compound	space group	case	functional	remark	result
4H-SiC	-	substitutional beryllium on the silicon site (BeSi), Si_h site, net magnetic moment 1 μB when the charge is -1 and 0 μB when it is -2	DD-r2SCAN	the carrier changes its orbital on the way; such barriers missed their lab check, and real ones can be far lower	classical activation energy for electron capture at charge -1, from the CC diagram 0.71 eV; Eb (Marcus), electron capture, q = -1 0.87 eV; hole capture barrier from Marcus theory (initial charge state -2) 0.15 eV
monoclinic InGaZnO₄	P2/m	complex formed by a vacant gallium site and a vacant oxygen site (VGa–VO), cation-ordered structure, O site coordinated by 2 Ga + 2 Zn, average distance 2.03 Å, total magnetic moment 1 μB for q = +2 and 2 μB for q = +1, metastable configuration for q = +1	r2SCAN	one charge is never the lowest (negative U); a lower electronic state was found; one charge would lose its carrier to a band; such barriers missed their lab check, and real ones can be far lower	classical h⁺ capture barrier (CCD curve crossing, q_initial = +1) 0.13 eV
orthorhombic HfO₂	Pca2₁	vacant hafnium site (VHf), total magnetic moment 0 μB for q = -2 and 1 μB for q = -3, metastable configuration at q = -3	HSE06	a lower electronic state was found; one charge is never the lowest (negative U); one vibration describes it poorly; such barriers missed their lab check, and real ones can be far lower	classical h⁺ capture barrier (CCD curve crossing, q_initial = -3) 0.31 eV
sapphire (Al₂O₃)	-	ruthenium interstitial (Ruᵢ), overall spin moment 0 μB when the defect charge is +2, 1 μB when it is +1	HISS	from an extrapolated curve; such barriers missed their lab check, and real ones can be far lower	classical activation energy for electron capture at charge +2, from the CC diagram 0.40 eV
diamond-cubic Ge	Fd-3m	substitutional platinum (PtGe), overall spin moment 1 μB when the defect charge is -1, 0 μB when it is -2	DD-r2SCAN	the spin is unsure; the carrier changes its orbital on the way; from an extrapolated curve; such barriers missed their lab check, and real ones can be far lower	classical h⁺ capture barrier (CCD curve crossing, q_initial = -2) 0.59 eV
β-Si₃N₄	-	complex formed by substitutional carbon on the silicon site and the hydrogen interstitial (C_Si–Hᵢ), total magnetic moment 1 μB for q = -2 and 0 μB for q = -3, metastable configuration at q = -3	HSE06	it has rearranged away from the named sites; one charge is never the lowest (negative U); such barriers missed their lab check, and real ones can be far lower	classical activation energy for electron capture at charge -2, from the CC diagram 0.04 eV; Eb (Marcus), electron capture, q = -2 0.02 eV; hole capture barrier from Marcus theory (initial charge state -3) 0.85 eV
β-Ga2O3	C2/m	Li on Ga's site, on the Ga site with 4 O neighbours at a mean 1.84 Å, net spin 3 μB at charge +1 and 2 μB at charge 0, in a metastable form at charge 0	HISS	the spin is unsure; the host also self-traps holes; from an extrapolated curve; such barriers missed their lab check, and real ones can be far lower	classical h⁺ capture barrier (CCD curve crossing, q_initial = 0) 0.02 eV
zinc-blende Si₀.₅Ge₀.₅	F-43m	vacant germanium site (VGe), ordered compound, not a random alloy, M_tot(q = -1) = 1 μB, M_tot(q = -2) = 2 μB	r2SCAN	the same atoms are lower as another defect; the spin is unsure; the carrier changes its orbital on the way; such barriers missed their lab check, and real ones can be far lower	classical activation energy for electron capture at charge -1, from the CC diagram 0.00 eV; Eb (Marcus), electron capture, q = -1 0.01 eV; hole capture barrier from Marcus theory (initial charge state -2) 0.56 eV
monoclinic ordered Hf₀.₅Zr₀.₅O₂	Pc	vacant zirconium site (VZr), total magnetic moment 0 μB for q = -2 and 1 μB for q = -3, metastable configuration at q = -2	HISS	a lower electronic state was found; one charge is never the lowest (negative U); one vibration describes it poorly; from an extrapolated curve; such barriers missed their lab check, and real ones can be far lower	classical activation energy for electron capture at charge -2, from the CC diagram 0.06 eV; Eb (Marcus), electron capture, q = -2 0.00 eV
diamond cubic Si	-	complex formed by substitutional platinum and the hydrogen interstitial (Pt_Si–Hᵢ), overall spin moment 1 μB when the defect charge is 0, 0 μB when it is -1	r2SCAN	the spin is unsure; the carrier changes its orbital on the way; from an extrapolated curve; such barriers missed their lab check, and real ones can be far lower	classical h⁺ capture barrier (CCD curve crossing, q_initial = -1) 0.53 eV
wurtzite GaN	P6₃mc	substitutional germanium on the nitrogen site (GeN), total magnetic moment 1 μB for q = +4 and 2 μB for q = +3, metastable configuration at q = +4	r2SCAN	it has rearranged away from the named sites; one charge is never the lowest (negative U); the same atoms are lower as another defect; the spin is unsure; a lower electronic state was found; one vibration describes it poorly; one charge would lose its carrier to a band; from an extrapolated curve; such barriers missed their lab check, and real ones can be far lower	classical activation energy for electron capture at charge +4, from the CC diagram 0.31 eV
quartz (SiO₂)	P3₂21	substitutional yttrium on the silicon site (YSi), overall spin moment 1 μB when the defect charge is 0, 0 μB when it is -1	DD-r2SCAN	it has rearranged away from the named sites; one vibration describes it poorly; from an extrapolated curve; such barriers missed their lab check, and real ones can be far lower	classical h⁺ capture barrier (CCD curve crossing, q_initial = -1) 1.08 eV
monoclinic ZrO2	P21/c	Ru on Zr's site, net spin 3 μB at charge +1 and 2 μB at charge 0	r2SCAN	the host also self-traps holes; such barriers missed their lab check, and real ones can be far lower	classical h⁺ capture barrier (CCD curve crossing, q_initial = 0) 0.26 eV; hole capture barrier from Marcus theory (initial charge state 0) 0.21 eV